Computed values

VASP (HSE06 single points, Freysoldt) predicts that Sr–V_O pair (threefold O site) in 4-nm-thick HfO₂ on 2.7-nm-thick SiO₂ has a binding energy (BE) of 1.96 eV, a memory window width of 3.17 V, a log10 retention time (s) of 3.03 and a log10 erase time (s) of -2.81.